First-principles data

Q: What does HSE give for a neutral O vacancy in ZrSnO4 [Cmmm]?
A: The total magnetic moment difference (cell with one vacancy minus perfect cell) is 0.00 Bohr magnetons.

Q: What does r²SCAN give for a neutral O vacancy in Sr2FeIrO6 [P-1]?
A: The total magnetic moment difference (cell with one vacancy minus perfect cell) is -2 Bohr magnetons.